crystal	space group	functional	remark	E_form [eV atom⁻¹]
Ga5Al2As5Sb2	R3m	SG4	-	-0.19
ordered Sn₀.₂₅Ge₀.₇₅	#160	vdW-DF3-opt2	doubtful: it includes the strain energy of another functional's geometry	0.05
Ag₃IrRu₄	#156	DFT (r2SCAN)	doubtful: it includes the strain energy of another functional's geometry	0.12
ordered Ta₁.₅Nb₀.₅WCu	#25	MS-B86bl	doubtful: it includes the strain energy of another functional's geometry	0.04
As₂B₇InP₆	#156	vdW-DF2	doubtful: it includes the strain energy of another functional's geometry	-0.21
BaLiPt	P4/nmm	DFT-PBEsol	-	-0.54
Ta3AsS6	P21/m	rev-vdW-DF2	-	-0.79
Nb₂O₈VW	#65	DFT-PBEsol	not the ground state; doubtful	-2.40